tetragonal Cd<sub>4</sub>SSe<sub>2</sub>Te (space group P-4m2); PET-MAD-S 1.6 (machine-learned potential); modulus of rigidity (Hill average): 16.19 GPa; polycrystalline Young's modulus (Hill): 43.59 GPa; stiffness matrix element C11: 74.48 GPa; stiffness matrix element C12: 27.83 GPa; stiffness matrix element C13: 41.01 GPa; stiffness matrix element C33: 57.41 GPa
trigonal SnZn<sub>3</sub>Se<sub>3</sub>Te (space group P3m1); PET-OMat-S (machine-learned potential) (remark: without LO-TO splitting); ω<sub>max</sub>(Γ): 201 cm-1